DFT results

formula	system	method	remark	Pd 3d5/2 core-level binding energy relative to E$_F$ (calibrated against one experimental peak) [eV]	Pd 3d5/2 binding energy shift relative to the substrate peak [eV]
clean (111) surface of palladium	surface Pd atom (bonded to H and 9 Pd; level with the adsorbate-free surface's top heavy atom; one of 8 alike) beside reacted Si2H6 (split into 2 × SiH (on Pd) and 4 × H (on Pd)), adsorbed at an areal density of 0.95/nm²	PBEsol ΔSCF on r2SCAN+rVV10 geometries	its lab check passed, but had no case like this; other products may be lower	335.05	-0.04